Calculations on the LaScP (100) surface (I4/mmm) (slab thickness = 6.3 Å) with r²SCAN+SOC yield a computed electronic band gap of 0.00 eV.